DFT results

| Crystal | Symmetry | System | Theory | Remark | Result |
|---|---|---|---|---|---|
| 2H-MoTe$_2$ | P6$_3$/mmc, hexagonal | substitutional phosphorus impurity at the molybdenum site | DD-RSH-CAM | this method missed its lab check | highest stable charge 1 e |
| amorphous SiO$_2$ with 4.1 OH/nm² | - | reaction O-H* + Ru(EtCp)2 → O-Ru(EtCp)* + EtCpH (Ru(EtCp)2 = bis(ethylcyclopentadienyl)ruthenium) at a full inhibitor layer of (dimethylamino)trimethylsilane (bound by SiMe3(NMe2) + H* → SiC3H9* + C2H7N; 2.8 per nm²), less one molecule per cell,, 1.45 nm² surface unit cell, gas-phase pressure of 10 Pa | transition-state theory on rev-vdW-DF2//r²SCAN+rVV10 | not checked against measurements; one patch of a glass that a learned potential made; the slab has a lower form; with estimated vibrations | log10 of the net rate per site in s⁻¹, ignoring competing reactions (150 °C) -26.2; log10 of the net rate per site in s⁻¹, ignoring competing reactions (250 °C) -21.9; log10 of the net rate per site in s⁻¹, ignoring competing reactions (350 °C) -18.9 |
| an O vacancy holding one H in amorphous Ga-Zn oxide (Ga:Zn = 1:1) | - | charge -1, with H bonded to Zn at 1.63 Å, Zn at 1.74 Å, and 2.55 Å from the nearest O | r2SCAN | a learned potential made the glass; this method's wavenumbers just missed their lab check | highest harmonic wavenumber of H 1666 cm-1; Bader charge of H -0.45 e |
| reaction Ir(cyclo[CCH2CH2CHCHCH2CH2CH])(MeCp)* → Ir(MeCp)* + cyclo[CCH2CH2CHCHCH2CH2CH]* on Ir(111) | - | - | harmonic transition-state theory on optB88-vdW//rev-vdW-DF2 | the same calculation in rev-vdW-DF2 missed its lab check on barriers; only an estimate, as no saddle converged | log10 of the forward rate constant in s⁻¹ (200 °C) -3.8; log10 of the forward rate constant in s⁻¹ (300 °C) -0.7; log10 of the forward rate constant in s⁻¹ (400 °C) 1.6; log10 of the backward rate constant in s⁻¹ (300 °C, per site at unit coverages) -1.9 |
| the gas-phase dissociation Mn(iPr-amd)⁺ → Mn⁺ + iPr-amd | - | iPr-amd: N,N'-diisopropylacetamidinato | ωB97M-V//ωB97X-D3(BJ) | not checked against measurements | dissociation energy at 0 K 4.39 eV |
| the reaction Ti(N(CH3)2)2(NH2)* → Ti(HN(CH3)2)(N(CH3)2)(NH)* on N/Ti-terminated TiN(100) | - | - | RPBE//rev-vdW-DF2 | this method puts whole depositions too far uphill | reaction energy (each species adsorbed separately) 0.50 eV |
| Ru(0001) (clean surface) | - | ordered monolayer of the thiol C11H22S (R-SH → RS* + ½ H2, R = undec-10-enyl), molecular coverage 3.97 nm⁻², 1 per periodic cell | optB88-vdW on rev-vdW-DF2 geometries | this kind of calculation missed its lab check; such changes were mostly too negative; noisy by about 0.05 eV | change in work function on coating -2.00 eV |
| CoCl$_2$(10-14) facet | - | reaction Co(NMe2)* + Cl* → Co vacancy + CoCl(NMe2)(g) at a top Co atom (originally bonded to 5 Cl), 1.49 nm² supercell | HSE06-D3(BJ)//r²SCAN+rVV10 | not checked against measurements | desorption energy of the etch product 3.28 eV |
| wurtzite Al0.75Sc0.25N with La on 8.33% of the cation sites | - | (0001) film at +1% biaxial strain, one quasi-random Al32Sc12La4N48 cell | r2SCAN | not checked against measurements | longitudinal sound speed along c at open circuit 8.34 km/s |
| O dangling bond with two Al back bonds close to the interface of amorphous Al$_2$O$_3$ on monolayer MoS$_2$ | - | at a depth of 2.0 Å in amorphous Al$_2$O$_3$ from interface 2 | HSE06+D3(BJ) | one site in one model; the defect moves or rebonds away from this site; this method missed its lab check | transition level above valence band of monolayer MoS2 (+1/0) 0.24 eV |
| HF-adsorbed Ge(100) (θ = 4.7 HF/nm², clean starting surface: p(2×2), buckled dimers) | - | removal of one surface atom as GeF(g), 1.28 nm² supercell | r²SCAN+rVV10 | not checked against measurements; a rebuilt layer, which a real surface needn't reach; an upper bound | removal energy (at the easiest site found, with any ligands taken from the surface) 5.08 eV |
| van der Waals heterostructure of monolayer PtSe$_2$ on polar monolayer Ga$_2$Se$_3$ (α-In$_2$Se$_3$ structure) | - | 1×1/1×1 stacking, polar layer strained to match, polarization pointing toward PtSe$_2$ on its tetrahedral side | r²SCAN+rVV10 | not checked against measurements | interlayer binding energy 17.05 meV/Å²; interlayer spacing between the facing atomic planes 3.180 Å; electrostatic potential step (vacuum above minus below) 1.117 V; electron transfer from the polar layer to PtSe2 6.19 ×10¹² cm⁻² |
| interstitial O in amorphous In-Ga oxide (In:Ga = 3:1) | - | at a site where it rests at charge 0 as a peroxide ion, with O bonded to In at 2.11 Å, In at 2.13 Å, and O bonded to In at 2.12 Å, Ga at 2.14 Å, Fermi level at the conduction band minimum, against ½O2 | HISS | a learned potential made the glass; not checked against measurements, and a related check on crystals missed; a single hole may be bound too weakly; one site in one model | formation energy (charge -1) 0.70 eV |
| an isolated pair of neutral In and Cs atoms | - | lowest electronic state found, relative to the separate atoms | scalar-relativistic r²SCAN | not checked against measurements | interaction energy (2.4 Å apart) 1.712 eV; interaction energy (2.6 Å apart) 0.508 eV; interaction energy (2.8 Å apart) -0.124 eV; interaction energy (3 Å apart) -0.428 eV |
| HfF$_4$(100) facet | - | reaction Hf* + 4 F* + 2 SiI4(g) → Hf vacancy + HfF2I2(g) + 2 SiFI3(g) at a top Hf atom (originally bonded to 6 F), 1.52 nm² supercell | RPBE//r²SCAN+rVV10 | r2SCAN+rVV10 missed its lab check on which materials etch | overall reaction energy per atom removed 0.56 eV |
| gaseous YOCl | - | name: chlorooxoyttrium | ωB97X-D3(BJ) | - | Hirshfeld charge on the Y atom 0.98 e; Hirshfeld charge on the O atom -0.61 e; Hirshfeld charge on the Cl atom -0.37 e |
| polar o-phase HfO$_2$ with Zr on 25% of cation sites, the dopants occupying neighbouring cation planes one after another, perpendicular to the Pca2_1 c axis | - | Hf$_{24}$Zr$_8$O$_{64}$ cell at zero stress, most favorable ferroelectric switching path found without constraints in 32 formula units | HSE06 on r²SCAN+rVV10 geometries | not checked against measurements | switching barrier 69.6 meV per formula unit |
| monoclinic indium gallium zinc oxide (InGaZnO$_4$) | P2/m, monoclinic | complex of a hydrogen interstitial defect and a zinc-on-gallium antisite defect, Ga and Zn ordered in rows, charge 0, atom: O with 1 H at 0.97 Å and 3 Zn at 2.00 to 2.10 Å, 1.0 Å from the defect | PBEsol ΔSCF on r²SCAN geometries | such values missed their lab check | core-level O 1s binding-energy shift (relative to the same site in the perfect crystal) 1.19 eV; core-level O 1s binding-energy shift (relative to the mean over O's sites in the perfect crystal) 1.28 eV |
| beta-Ga2O3 | C2/m | Ni on Ga's site, charge 0, spin 1/2, on the Ga site with 6 O at a mean 2.00 Å, about C1 symmetry, nucleus: Ni with 6 O at 1.89 to 2.12 Å, part of the defect and with the most spin | r²SCAN on HSE06 geometries | not checked against measurements | quadrupole coupling eQVzz/h of ⁶¹Ni -41.4 MHz |
| metathesis reaction SiH(CH3)3 + AlCl3 → SiHCl(CH3)2 + Al(CH3)Cl2 in the gas phase | - | - | PW6B95-D3(BJ)//ωB97X-D3(BJ) | not checked against measurements | reaction enthalpy at 298 K 29.6 kJ/mol |
| clean NiSi(010) slab (Miller indices referred to the Pnma cell with b shortest) | - | surface Ni atom (bonded to 4 Si, and to Cl of the adsorbate; 0.2 Å above the adsorbate-free surface's top heavy atom) beside reacted GaCl3 (split into Cl2Ga (on Ni and Si) and Cl (on Si)), 0.89 nm⁻² coverage | PBEsol ΔSCF on r²SCAN+rVV10 geometries | its lab check passed, but had no case like this; the thin slab distorts; the surface is metastable, as it has a lower form; its calibration, in a metal, may not carry over; other products may be lower | core-level Ni 2p3/2 binding energy (from the Fermi level, calibrated to one measured line) 852.79 eV |
| H_i in a-In-Zn-O (In:Zn = 1:3) | - | - | r2SCAN | a learned potential made the glass; not checked against measurements; leaves out levels buried in the valence band; some of its traps are shallow in r2SCAN, and may ionise in a larger cell | standard deviation over sites of the filled Kohn-Sham defect level (charge -1, as a hydroxyl beside two trapped electrons) 0.26 eV |
| gaseous BCl2(Me-amd) | - | Me-amd: N,N'-dimethylacetamidinato | PBE0-D3(BJ) | - | B-Cl distance (centre to ligand) 1.819 Å; shortest B-N distance (centre to ligand) 1.567 Å; longest B-N distance (centre to ligand) 1.570 Å; intrinsic atomic orbital charge on the central B 0.25 e; Bader charge on the central B 2.13 e |
| gas-phase conversion of SiCl$_4$ to SiCl$_3$OCHO via protonolysis by HCOOH with release of HCl | - | - | transition-state theory with Eckart tunneling on PBE0-D3(BJ)//ωB97X-D3(BJ) | the same calculation in ωB97M-V missed its lab check on rates | log10 of the rate constant in cm³ molecule⁻¹ s⁻¹ (100 °C, high-pressure limit) -24.7; log10 of the rate constant in cm³ molecule⁻¹ s⁻¹ (200 °C, high-pressure limit) -22.5; log10 of the rate constant in cm³ molecule⁻¹ s⁻¹ (300 °C, high-pressure limit) -21.1; log10 of the rate constant in cm³ molecule⁻¹ s⁻¹ (400 °C, high-pressure limit) -20.1 |
| non-crystalline SiOCN with 11 atom % H (represented by Si$_{40}$O$_{40}$N$_{18}$C$_{10}$H$_{14}$) | - | reaction Si-N + H2 → Si-H + H-N of one molecule with one Si-N bond, at one 1.73 Å bond picked for a low transition state, with the attacked Si bonded to 2 O, 1 N and 1 C, and the leaving N to 3 Si at angles of 107° and 135° to the bond, at the transition state | r²SCAN+rVV10 | the glass is a bond-switching model; the highest of 2 saddles; the attacked bond doesn't fully break | imaginary wavenumber with the rest of the glass held still 162 cm-1; distance from the attacked Si to the leaving N 1.88 Å; distance from the attacked Si to the molecule's attacking H 1.85 Å; distance from the molecule's attacking H to the transferred H 1.78 Å; distance from the leaving N to the transferred H 1.03 Å |
| N adsorbed on clean NiAl(110), coverage 8.7 nm⁻² | - | removal of one surface atom as Ni(g), 0.92 nm² supercell | RPBE//r²SCAN+rVV10 | not checked against measurements; a rebuilt layer, which a real surface needn't reach; an upper bound; r2SCAN+rVV10's magnetism here may be an artefact; this coverage is unstable against its neighbours, or a lower structure was missed | removal energy (at the easiest site found, with any ligands taken from the surface) 4.09 eV |
| bare (110) face of tungsten | - | reaction HfCp2Me2 → Hf(C5H5)2Me* + Me* (HfCp2Me2 = bis(cyclopentadienyl)dimethylhafnium) at a full inhibitor layer of bis(dimethylamino)dimethylsilane (bound by SiMe2(NMe2)2 → SiC4H12N* + C2H6N*; 1.3 per nm²), 1.48 nm² surface unit cell, gas-phase pressure of 10 Pa | transition-state theory on optB88-vdW//r²SCAN+rVV10 | not checked against measurements; an unconfirmed saddle; the inhibitors move aside, over an unknown barrier; with estimated vibrations | log10 of the rate constant of the reaction from the adsorbed state in s⁻¹ (250 °C) -10.7 |
| the reaction SiH2N(C(CH3)(NCH3))(CH3)* → SiHN(C(CH3)(NCH3))(CH3)* + H* on Ni-terminated δ-Ni2Si(100) (axes b < a < c) | - | - | harmonic transition-state theory on optB88-vdW//rev-vdW-DF2 | the same calculation in rev-vdW-DF2 missed its lab check on barriers | log10 of the forward rate constant in s⁻¹ (200 °C) 9.8; log10 of the forward rate constant in s⁻¹ (300 °C) 10.4; log10 of the forward rate constant in s⁻¹ (400 °C) 10.9; log10 of the backward rate constant in s⁻¹ (300 °C, per site at unit coverages) 10.6 |
| the gas-phase dissociative electron attachment e⁻ + LaCl → La⁻ + Cl | - | - | PBE0-D3(BJ)//ωB97X-D3(BJ) | not checked against measurements; a ground state's spin is unsure; an atom's spin-orbit lowering may be too small | thermochemical threshold energy at 0 K 4.67 eV |
| Si(001)-(2×1)-Br surface | - | reaction H(g) + Br* → HBr(g) (abstraction by a radical) at a surface Si atom, 2.36 nm² supercell | HSE06-D3(BJ)//r²SCAN+rVV10 with a ωB97M-V cluster correction | r2SCAN+rVV10 missed its lab check on barriers | activation barrier (from the adsorbed state) 0.33 eV; transition-state energy (relative to the separated reactants) 0.33 eV; reverse barrier (from the adsorbed products) 0.87 eV; overall barrier (largest rise from any state to a later one, desorption included) 0.33 eV |
| hydroxylated m-ZrO$_2$(-111) slab carrying 4.5 bridging OH per nm² | - | tricarbonyl(trimethylenemethane)ruthenium adsorbed on a full inhibitor layer of aniline (bound by aniline + OH* → C6H6N* + H2O; 2.3 per nm²), less one molecule per cell,, 1.33 nm² surface unit cell, gas-phase pressure of 10 Pa | transition-state theory on optB88-vdW//r²SCAN+rVV10 | not checked against measurements; with estimated vibrations | log10 of the equilibrium fractional coverage by the intact molecule, ignoring reactions (250 °C) -2.5 |
| bare (110) face of molybdenum | - | inhibitor layer of CF3C2H4SH (bound by CF3C2H4SH → C3H4SF3* + ½ H2), surface cell area 1.54 nm² | rev-vdW-DF2//r²SCAN+rVV10 | r2SCAN+rVV10 missed its lab check on layers' densities and losses; its electronic state is in doubt | reaction energy per added molecule (from 3.9 to 4.6 per nm²) -2.37 eV; reaction energy per added molecule (from 4.6 to 5.2 per nm²) -1.50 eV; reaction energy per added molecule (from 5.2 to 5.9 per nm²) -1.23 eV; reaction energy per added molecule (from 5.9 to 6.5 per nm²) 1.80 eV |